{"formula": "hexagonal Hf2In", "sg": "#194", "xc": "r²SCAN", "calculated density [g/cc]": 12.12, "average nearest-neighbor distance [Å]": 2.920, "a-axis length [Å]": 4.991, "unit-cell edge length c [Å]": 5.994, "mean Hf–neighbor distance (11 nearest neighbors) [Å]": 3.152}
{"formula": "rhombohedral dilithium cyanamide", "sg": "#166", "expt.": "Li2CN2 (tetragonal, I4/mmm): density = 1.51 g/cm³", "xc": "HSE", "calculated density [g/cc]": 1.687, "average nearest-neighbor distance [Å]": 1.540, "a-axis length [Å]": 3.526, "unit-cell edge length c [Å]": 14.79, "average nearest-neighbor distance at the 6-coordinate Li site [Å]": 2.231}
{"formula": "orthorhombic CMn2", "sg": "#58", "xc": "r²SCAN", "calculated density [g/cc]": 6.386, "average nearest-neighbor distance [Å]": 1.970, "a-axis length [Å]": 4.606, "cell parameter along the b axis [Å]": 4.713, "unit-cell edge length c [Å]": 2.920, "average nearest-neighbor distance at the 3-coordinate Mn site [Å]": 1.972}
{"formula": "MgSnSe2", "sg": "R-3m", "xc": "GGA-PBEsol", "calculated density [g/cc]": 5.293, "average nearest-neighbor distance [Å]": 2.820, "a-axis length [Å]": 4.048, "unit-cell edge length c [Å]": 19.97, "average nearest-neighbor distance at the 6-coordinate Mg site [Å]": 2.767}
{"formula": "cubic Mg4OSe3", "sg": "#221", "xc": "r²SCAN", "calculated density [g/cc]": 4.029, "average nearest-neighbor distance [Å]": 2.623, "a-axis length [Å]": 5.245, "mean O–neighbor distance (6 nearest neighbors) [Å]": 2.623, "mean Se–neighbor distance (6 nearest neighbors) [Å]": 2.623}
{"formula": "CsSn4Bi3", "sg": "P4/mmm", "xc": "r²SCAN", "calculated density [g/cc]": 6.891, "average nearest-neighbor distance [Å]": 3.165, "a-axis length [Å]": 5.951, "unit-cell edge length c [Å]": 8.402, "average nearest-neighbor distance at the 9-coordinate Sn site [Å]": 3.601}
{"formula": "orthorhombic PbTa3", "sg": "#63", "xc": "GGA-PBEsol", "calculated density [g/cc]": 16.53, "average nearest-neighbor distance [Å]": 2.786, "a-axis length [Å]": 6.364, "cell parameter along the b axis [Å]": 9.862, "unit-cell edge length c [Å]": 4.801, "average nearest-neighbor distance at the 10-coordinate Ta site [Å]": 2.952}
{"formula": "orthorhombic BaIn2Pd", "sg": "#63", "xc": "GGA-PBEsol", "calculated density [g/cc]": 7.218, "average nearest-neighbor distance [Å]": 2.919, "a-axis length [Å]": 4.567, "cell parameter along the b axis [Å]": 19.90, "unit-cell edge length c [Å]": 4.793, "average distance from the In site to the atoms in its nearest-neighbour shell [Å]": 2.790}